Computed values

When the reaction [C5H9O2]* + Mo(CO)6 → [C5H9O2]Mo(CO)5* + CO at a full inhibitor layer of pivalic acid (bound by tBuCOOH + OH* → C5H9O2* + H2O; 2.8 per nm²) on a-SiO2 slab with 4.1 surface OH per nm² (lateral cell area: 1.45 nm²) is calculated with rev-vdW-DF2//r2SCAN+rVV10 (remark: not checked against measurements; one patch of a glass that a learned potential made; the slab has a lower form), the transition-state energy relative to the separated reactants is 1.00 eV, the activation barrier from the adsorbed state is 1.48 eV, the final-state energy with products adsorbed, relative to reactants at infinite separation is 0.69 eV and the reaction energy to the fully separated products, referenced to the separated reactants is 0.68 eV.